With r2SCAN meta-GGA, we obtain for manganous carbonate in P2/c (remark: not the ground state) a maximum site-projected spin moment of 4.419 μB. Measurements on MnCO3 (calcite, R-3c) find an ordered moment of 5 μB (for Mn). With r2SCAN meta-GGA, we obtain for N substituting for O in CdO in I4/mcm (1 in 16) a unit-cell edge length a of 7.661 Å, a cell length c of 4.681 Å, an average bond length at the dopant site (5 nearest neighbors) of 2.254 Å and a volumetric strain based on volume per atom of -0.026 %. With DFT (PBEsol), we obtain for the point defect V_O⁰ (next to 3 Mg and 3 Ni) in Mg2NiO3 in P-3m1 (54 atoms/cell) a net magnetic moment of the simulation cell (spin only) of 16 μB and a maximum site-projected spin moment of 1.550 μB. Calculations on the point defect V_Ta⁰ (next to 2 Mo, 2 Ta and 4 W) in Ta3W3Mo2 in Amm2 (32 atoms/cell) with DFT (PBEsol) yield a density of states within about 0.4 eV of the Fermi energy of 0.640 states/eV per atom. With HSEsol, we obtain for the In3P2As (100) surface in C2 (18.9 Å thick film) a theoretical minimum direct band gap of 1.420 eV. With r2SCAN+SOC, we obtain for the (101) surface of Fe8N in I4/mmm (4.1 Å film) a work function Φ of 4.71 eV. Calculations on the point defect Sb_S in Rb2Zn3S4 in Ibam (sublattice concentration 1/16) with r2SCAN meta-GGA yield a substitution energy E_sub of 3.11 eV. Calculations on the Co2PdNi (11-20) surface in P-6m2 (7.7 Å thick film) with DFT-LDA yield a net spin moment of 1.14 Bohr magnetons per atom. Calculations on the point defect Pb_Ga (next to 4 N) in Ga3Al2N4P in Cm (sublattice concentration 1/9) with SOGGA yield a density of states within about 0.4 eV of the Fermi energy of 0.116 states/eV per atom. With r2SCAN meta-GGA, we obtain for the MgIn2 (010) surface in Cm (10.0 Å thick film) an average nearest-neighbor distance ⟨dNN⟩ of 3.052 Å, a height difference between the highest and lowest nuclei in the film of 8.307 Å and a shortest interatomic distance d_min of 2.982 Å. With HSE06 hybrid DFT, we obtain for the Ti8Al (001) surface in I4/mmm (7.9 Å thick film) a theoretical band gap Eg of 0.00 eV. With HSE06 hybrid DFT, we obtain for the TlCu3S2 (100) surface in C2/m (13.3 Å thick film) an E_vac − E_VBM of 4.46 eV.